Simulation summary

| crystal | symmetry | system | theory | remark | smallest-magnitude ¹¹⁹Sn A-tensor principal component [MHz] | principal ¹¹⁹Sn hyperfine coupling constant of intermediate magnitude [MHz] | principal ¹¹⁹Sn hyperfine coupling constant of largest magnitude [MHz] |
|---|---|---|---|---|---|---|---|
| rutile SnO2 | P42/mnm | N on O's site next to N on O's site, charge -1, spin 1/2, about Cs symmetry, nucleus: Sn with 5 O at 2.04 to 2.09 Å and 1 N at 2.10 Å, 2.1 Å from the atom with the most spin | HSE06 hybrid DFT | the isotropic part lacks core polarization | 292 | 296 | 322 |